formula  symmetry  theory  magnetic moment [μB per atom]
MgAl6Si4C9  P21/c  HSEsol  0.00
ScZr2V3N3  P4/nmm  DFT (r2SCAN)  0.00